DFT results

Q: What does HISS+SOC give for tetragonal La2P3Pd4 (space group I-4m2)?
A: The volume is 18.7 Å³/atom.